According to PBEsol, copper(III) fluoride (CuF3) in P6322 (-3% biaxial strain in the (10-10) plane) has a mean atomic volume of 10.4 Å³/atom.

According to SCAN, TiBiS2 in P-6m2 has a DOS within ~0.2 eV of E_F of 0.276 states/eV per atom, a mean carrier speed at the Fermi energy of 7.284 10⁵ m/s, a spin polarisation in the vicinity of the Fermi level of 7.30 % and a maximum spin magnetic moment on a single atom of 0.696 μ_B.

At the GFN1-xTB (tight binding) level, SiSn in P63mc (-1% biaxial strain in the (0001) plane) (remark: without LO-TO splitting) shows a highest phonon wavenumber at q = 0 (without LO–TO splitting) of 366 cm-1.

At the PET-OMAD-S (machine-learned potential) level, PbGe8Si3 in P3m1 (at 1 GPa) (remark: without LO-TO splitting) shows a highest phonon wavenumber at q = 0 (without LO–TO splitting) of 384 cm-1.

At the r²SCAN level, In7As2Sb5 in R3m (+0.75% uniaxial strain along [11-20]) shows a frequency of the lowest Γ-point optical mode (negative values denote imaginary frequencies) of 21.27 cm-1.

According to HSE12s, LaHSe2 in P21/m has a calculated E_g^dir of 2.820 eV.

According to HSE06, Zr2Ge in P4/nmm has a frequency of the lowest Γ-point optical mode (negative values denote imaginary frequencies) of 114.4 cm-1.

At the LDA level, MgCdZn3O5 in R3m shows a calculated band gap of 0.49 eV.

At the HSE06 level, Hg3MgSeTe3 in Pmm2 shows a calculated band gap of 0.54 eV.

At the LDA level, ZnGePAs in R3m (at 2 GPa) (remark: without LO-TO splitting) shows a highest phonon wavenumber at q = 0 (without LO–TO splitting) of 384 cm-1.

At the PBEsol level, Sr3CeHg4 in Im-3m shows a spin polarisation in the vicinity of the Fermi level of 51.07 %, a maximum spin magnetic moment on a single atom of 0.943 μ_B and an energy of mixing ΔE_mix (reference states: CeHg and SrHg, both in space group Pm-3m) of 13 meV per atom.

At the HSE06 level, MgMo2O4 in Fd-3m (at 3 GPa) shows a calculated band gap of 0.00 eV.